Calculated properties

| Formula | Space group | System | Theory | Volume [Å³ per atom] |
|---|---|---|---|---|
| SnSTe | F4̄3m, cubic | - | DFT (r2SCAN) | 29.3 |
| IrIn₂ | Fddd, orthorhombic | biaxially strained by -1.5% in the (001) plane | DFT-PBEsol | 19.3 |